HSE06 predicts that SrSiF (R-3m) has an E$_{form}$ of -2.18 eV atom⁻¹. BEEF-vdW gives RhNi$_{3}$Ag$_{2}$ (Amm2) a DOS within ~0.2 eV of E$_{F}$ of 1.353 states/eV per atom, a near-E$_{F}$ spin polarization of -67.06 % and a largest on-site spin moment of 0.656 Bohr magnetons. r2SCAN gives Nb$_{2}$VMo (P4/mmm) a wavenumber of the lowest-lying optical phonon at the Brillouin zone centre (negative if imaginary) of 112.2 cm^-1. PBE+U gives V4Zn2O9 (P1) a length of lattice vector a of 5.106 Å, a unit cell dimension b of 5.186 Å and a lattice parameter c of 13.88 Å. CHGNet 0.3.0 (machine-learned potential) gives RuGaCl6 (R-3) (+3% biaxial strain in the (0001) plane, other dimensions held) an E$_{strain}$ of 2.980 meV per atom and a mean in-plane stress σ$_{∥}$ (positive = tensile) of 0.691 GPa. rSCAN gives PbSnS$_{2}$ (Amm2) ((001) plane strained biaxially by +0.5%) an electron band mass of 0.22 m_e. r2SCAN predicts that Hf4InGa (Cmmm) (+2.4% uniaxial strain along [010], other dimensions held) has a mean distance to the closest neighbouring atom of 2.999 Å, a shortest bond length from In to its first coordination sphere of 2.999 Å and a d$_{max}$ from In to its first coordination shell of 3.002 Å. HSE06 predicts that V$_{2}$NbCu$_{3}$ (P4/mmm) (remark: without LO-TO splitting) has a highest Γ-point phonon frequency of 271 cm^-1.